Simulation summary

## Bi2 S2 Se1 (P-3m1)
PET-OMat-S+D3(BJ) (machine-learned potential) results
volume: 32.9 Å^3/atom